Computed values

Within PBEsol ΔSCF on r2SCAN+rVV10 geometries, a surface O atom (bonded to Hf, and to C of the adsorbate; 0.7 Å above the adsorbate-free surface's top heavy atom) beside reacted hexafluoroacetylacetone (enol) (split into C5HF6O2 (on Hf and O) and H (on O)) on clean monoclinic HfO<sub>2</sub>(001) surface (surface concentration Γ = 0.95 nm⁻²) (remark: its lab check passed, but had no case like this; the surface is metastable, as it has a lower form; other products may be lower) is found to have an O 1s core ionization energy (relative to the vacuum level of the surface with no adsorbate, calibrated using one experimental peak) of 536.83 eV and a XPS chemical shift of O 1s from the substrate component of 0.64 eV.